Mn2PtO6 (P-31m), gap: own, wavelength: 589, thickness: 500 by r²SCAN+U with independent particles and r²SCAN+U's gap → polarization anisotropy of the absorption onset 0.06 eV, abs. coeff. (589 nm) 15.68 per μm, theoretical maximum solar cell efficiency for a film 500 nm thick 26.4 %, IPA optical dielectric constant 10.26